{"compound": "Mn2Pd4InSn", "space_group": "No. 166", "system": "(11-20) surface plane", "method": "r2SCAN", "specific surface energy [J m-2]": 1.16}